HSE12s run on ordered Mo₂.₅W₀.₅Co (P4̄m2) (remark: doubtful) finished: mixing enthalpy with respect to Pm3̄n Mo₃Co and Pm3̄n W₃Co = -3.03 meV/atom